Q: What does PBE0-D3(BJ) give for the gas-phase reaction Zr(NMe2)3(OiPr) → ZrH(NMe2)3 + Me2CO (remark: not checked against measurements)?
A: The reaction enthalpy change, ΔH_rxn (298 K) is 220.1 kJ mol⁻¹ and the ΔrS(298 K, 1 bar) is 164 J/(mol K).